LiNbO3-type lithium metatantalate, (11$\bar{2}$0) facet, 10.4 Å film | DFT (PBE) | electron affinity 3.19 eV